Calculated properties

MgCaLi2Cl6 (R3, rhombohedral), zinc incorporated on the magnesium sublattice (Zn(Mg)), on 1 of 4 sublattice sites by PBEsol -> substitution energy E_sub 2.5 eV
AlGaNSb (Cc, monoclinic), carbon incorporated on the nitrogen sublattice (C(N)), on 1 of 8 sublattice sites by r2SCAN -> substitution energy E_sub 2.2 eV
Sc5CCl8 (C2/m, monoclinic), iodine incorporated on the chlorine sublattice (I(Cl)) (site 2 of 4), on 1 of 16 sublattice sites by r2SCAN -> substitution energy E_sub 1.6 eV
lithium monophosphide (LiP) (P2_1/c, monoclinic), tellurium incorporated on the phosphorus sublattice (Te(P)) (4-fold site), on 1 of 32 sublattice sites by r²SCAN+D3(BJ) (remark: doubtful: it includes the strain energy of another functional's geometry) -> substitution energy E_sub 1.3 eV
TaTi4Ge3 (C2/c, monoclinic), arsenic incorporated on the germanium sublattice (As(Ge)) (next to 2 Ge and 8 Ti), on 1 of 12 sublattice sites by PBEsol (remark: doubtful: it relaxed to a cell whose proportions differ from the given one's by over 8%) -> substitution energy E_sub -0.3 eV
BiZn3Pd12 (P4/mmm, tetragonal), magnesium incorporated on the zinc sublattice (Mg(Zn)) (site 2 of 2), on 1 of 6 sublattice sites by r2SCAN -> substitution energy E_sub -0.6 eV
MnP-type WP (Pnma), Cd substituting for W, 1 in 16 by optB88-vdW (remark: doubtful: it includes the strain energy of another functional's geometry) -> substitution energy E_sub 2.2 eV
ZrTeS4, antimony incorporated on the tellurium sublattice (Sb(Te)) in a sheet, on 1 of 6 sublattice sites by HSE06 (remark: doubtful: it includes the strain energy of another functional's geometry) -> substitution energy E_sub -0.6 eV
diniobium carbide (Nb2C) (P-3m1, trigonal), antimony incorporated on the niobium sublattice (Sb(Nb)), on 1 of 18 sublattice sites by r2SCAN -> substitution energy E_sub 3.1 eV
Nb2HfC3 (P-3m1, trigonal), molybdenum incorporated on the niobium sublattice (Mo(Nb)), on 1 of 8 sublattice sites by HSE06 -> substitution energy E_sub 1.6 eV
Co3Ru3Ta2 (P-4m2, tetragonal), platinum incorporated on the cobalt sublattice (Pt(Co)) (next to 4 Co, 4 Ru and 4 Ta), on 1 of 12 sublattice sites by SevenNet-0 (machine-learned potential) -> substitution energy E_sub -1.1 eV
TiHfGe (P31m, trigonal), molybdenum incorporated on the hafnium sublattice (Mo(Hf)), on 1 of 9 sublattice sites by SevenNet-0 (machine-learned potential) -> substitution energy E_sub 0.8 eV
hexagonal tricobalt nitride, germanium incorporated on the cobalt sublattice (Ge(Co)), on 1 of 18 sublattice sites by SOGGA (remark: doubtful: it includes the strain energy of another functional's geometry) -> substitution energy E_sub 1.2 eV
TiAl3-type Pt3V, iridium incorporated on the platinum sublattice (Ir(Pt)) (site 2 of 2), on 1 of 24 sublattice sites by SevenNet-0 (machine-learned potential) -> substitution energy E_sub 0.1 eV
GaCuPd2Sc4 (R-3m, rhombohedral), germanium incorporated on the gallium sublattice (Ge(Ga)), on 1 of 4 sublattice sites by HSE06 -> substitution energy E_sub -0.3 eV
CdRb2Ge (Cmcm, orthorhombic), tin incorporated on the germanium sublattice (Sn(Ge)), on 1 of 8 sublattice sites by PBEsol -> substitution energy E_sub -0.3 eV
ZnCd2S2Se (R3, rhombohedral), tellurium incorporated on the selenium sublattice (Te(Se)) (next to 4 Cd), on 1 of 4 sublattice sites by PET-MAD-S 1.6+D3(BJ) (machine-learned potential) -> substitution energy E_sub 0.8 eV
Pd3MgCa2Sb4 (P-4m2, tetragonal), yttrium incorporated on the calcium sublattice (Y(Ca)), on 1 of 8 sublattice sites by SG4 (remark: doubtful: it includes the strain energy of another functional's geometry) -> substitution energy E_sub -0.2 eV
cubic zirconium(IV) nitride, magnesium incorporated on the zirconium sublattice (Mg(Zr)), on 1 of 12 sublattice sites by PET-OMAD-S+D3(BJ) (machine-learned potential) -> substitution energy E_sub 4.1 eV
InHf3N2 (P6_3/mmc, hexagonal), aluminum incorporated on the indium sublattice (Al(In)), on 1 of 6 sublattice sites by PET-MAD-S 1.6 (machine-learned potential) -> substitution energy E_sub -0.1 eV
chalcopyrite copper gallium telluride, arsenic incorporated on the gallium sublattice (As(Ga)), on 1 of 8 sublattice sites by r²SCAN+D3(BJ) -> substitution energy E_sub 2.0 eV
Ni4Co2La3 (C2/m, monoclinic), yttrium incorporated on the lanthanum sublattice (Y(La)) (site 2 of 2), on 1 of 9 sublattice sites by HSE06 -> substitution energy E_sub -0.3 eV
Ti2Ni-type RhHf2, zirconium incorporated on the hafnium sublattice (Zr(Hf)) (6-fold site), on 1 of 16 sublattice sites by LDA (remark: doubtful: it includes the strain energy of another functional's geometry) -> substitution energy E_sub 0.1 eV
Ta2CN (P-6m2, hexagonal), sulfur incorporated on the carbon sublattice (S(C)), on 1 of 8 sublattice sites by r²SCAN+D3(BJ)-ATM -> substitution energy E_sub -1.2 eV
In6AgBa (P4/mmm, tetragonal), palladium incorporated on the silver sublattice (Pd(Ag)), on 1 of 4 sublattice sites by MACE-MPA-0 (machine-learned potential) -> substitution energy E_sub -1.1 eV
orthorhombic platinum silicide (Pnma, orthorhombic), sodium incorporated on the silicon sublattice (Na(Si)), on 1 of 16 sublattice sites by PBEsol -> substitution energy E_sub 0.9 eV
Hf3Si2 (P4/mbm, tetragonal), tin incorporated on the silicon sublattice (Sn(Si)), on 1 of 12 sublattice sites by r2SCAN -> substitution energy E_sub 1.6 eV
HfK2TeO6 (Fm-3m, cubic), tantalum incorporated on the hafnium sublattice (Ta(Hf)), on 1 of 4 sublattice sites by r2SCAN (remark: doubtful) -> substitution energy E_sub 2.8 eV
LaPd6In (P4/mmm), Hg substituting for In, 1 in 4 by PBEsol -> substitution energy E_sub 1.3 eV
ZnHgMg2Te4 (Pm, monoclinic), bismuth incorporated on the tellurium sublattice (Bi(Te)) (next to 1 Hg, 1 Mg and 2 Zn), on 1 of 16 sublattice sites by r2SCAN -> substitution energy E_sub 1.9 eV
2H-tantalum diselenide, arsenic incorporated on the tantalum sublattice (As(Ta)), on 1 of 8 sublattice sites by SevenNet-l3i5 (machine-learned potential) (remark: doubtful: it includes the strain energy of another functional's geometry) -> substitution energy E_sub 2.8 eV
Zn2Mg2SeTe3 (Pm, monoclinic), chlorine incorporated on the selenium sublattice (Cl(Se)), on 1 of 4 sublattice sites by PET-OMAD-S (machine-learned potential) -> substitution energy E_sub -0.1 eV